Calculated properties

Calculations on Co_Ga in gallium phosphide (GaP) (charge -1, 3 unpaired electrons) with DFT-PBEsol (remark: its small supercell probably lowers the symmetry) yield an on-site spring constant k_min of cobalt in the most compliant direction of 11.7 eV/Å², an on-site force constant of Co along the intermediate principal axis of 12.0 eV/Å² and an on-site force constant of Co along the stiffest direction of 12.0 eV/Å².